First-principles data

Nb (space group Im3̄m), N in an interstitial position, supercell with 108 lattice sites by r2SCAN (remark: not checked against measurements) -> site preference energy (by which it's more stable than N off-centre on a vacant Nb site, with any replaced atom going to the bulk) 2.58 eV